Computed values

compound, symmetry, case, method, remark, result
BiAuO3, Pbcm, -, DFT (r2SCAN), -, highest polar longitudinal frequency 660 cm-1
Mg2CdTe3, Cc, holes, r2SCAN with spin–orbit coupling, -, Seebeck coefficient at 300 K (doping 1e+18 per cm³) 527 μV/K; Seebeck coefficient at 300 K (doping 1e+19 per cm³) 331 μV/K; Seebeck coefficient at 300 K (doping 1e+20 per cm³) 150 μV/K; Seebeck coefficient at 300 K (doping 1e+21 per cm³) 45 μV/K
monoclinic La₂GaAlO₆, C2/m, hole-type charge carriers, r2SCAN with spin–orbit coupling, -, Seebeck coefficient at 300 K (doping 1e+18 per cm³) 727 μV/K; Seebeck coefficient at 300 K (doping 1e+19 per cm³) 529 μV/K; Seebeck coefficient at 300 K (doping 1e+20 per cm³) 336 μV/K; Seebeck coefficient at 300 K (doping 1e+21 per cm³) 173 μV/K
monoclinic Zn(N₃)₂, C2, -, DFT (r2SCAN), -, mean on site force constant (Zn) 165 N/m; mean on site force constant (N) 722 N/m
rhombohedral InTe, R3̄m, hole-type charge carriers, r2SCAN with spin–orbit coupling, "The undoped crystal's own electrons and holes change the coefficient by 10 μV/K or more up to 10¹⁸ per cm³ at 600 K and up to 10¹⁹ at 900 K, and the second set's often at heavier doping and lower temperature too. Those values hang on the gap, and on giving electrons and holes the same relaxation time. r2SCAN usually makes a gap too narrow. HSE06 gives these bands a gap of 0.84 eV", Seebeck coefficient at 300 K (doping 1e+18 per cm³) 351 μV/K; Seebeck coefficient at 300 K (doping 1e+19 per cm³) 171 μV/K; Seebeck coefficient at 300 K (doping 1e+20 per cm³) 55 μV/K
orthorhombic Sr₂AgF₈, Immm, -, DFT (r2SCAN), -, mean phonon frequency (Ag) 202 cm-1; mean phonon frequency (Sr) 126 cm-1; mean phonon frequency (F) 266 cm-1
monoclinic YTeO₄F, C2/m, -, DFT (r2SCAN), -, isochoric specific heat at 298 K 0.456 J/(g K)
Sr2ZnBiSb, Cmc21, at 600 K, r2SCAN+rVV10, -, lattice thermal conductivity within one 100 nm grain (a) 0.71 W/(m K); lattice thermal conductivity within one 100 nm grain (b) 0.44 W/(m K); lattice thermal conductivity within one 100 nm grain (c) 0.49 W/(m K)